Computed values

According to DFT (PBEsol), a sheet of TaWSe₄ has a DOS within ~0.2 eV of E_F of 0.556 states/eV per atom.

At the DFT (r2SCAN) level, B2 YZn [Pm-3m] shows a DOS within ~0.2 eV of E_F of 0.912 states/eV per atom and a mean Fermi velocity ⟨v_F⟩ of 3.749 10⁵ m/s.

According to DFT (PBE), W₃Pt [Pm3̄m] (keeping the Fe₃Pt lattice) has a DOS within ~0.2 eV of E_F of 0.600 states/eV per atom and a mean Fermi velocity ⟨v_F⟩ of 8.101 10⁵ m/s.

At the DFT (PBEsol) level, VOTe [Pmn2₁] (keeping the VOSe lattice) shows a DOS within ~0.2 eV of E_F of 0.574 states/eV per atom, a spin polarisation in the vicinity of the Fermi level of 38.63 % and a highest spin moment of any atom of 1.569 μB.

At the DFT (PBE) level, Hf₂Ge [I4/mcm] (-2% biaxial strain parallel to (001)) shows a DOS within ~0.2 eV of E_F of 0.407 states/eV per atom and an average of the two in-plane principal stresses (tension taken as positive) of -6.162 GPa.

According to DFT (PBEsol), PtNi3SiGe3 [Pm] (-1.2% biaxial strain in the (001) plane) has a DOS within ~0.2 eV of E_F of 0.348 states/eV per atom, an E_strain of 3.174 meV atom⁻¹ and an average of the two in-plane principal stresses (tension taken as positive) of -2.972 GPa.

According to PW91, Cu6P3As [R-3m] (remark: doubtful) has a DOS within ~0.2 eV of E_F of 0.599 states/eV per atom.

According to RPBE, MnNiSSe [Pmc21] has a DOS within ~0.2 eV of E_F of 0.398 states/eV per atom, a spin polarisation in the vicinity of the Fermi level of 84.76 % and a highest spin moment of any atom of 3.367 μB.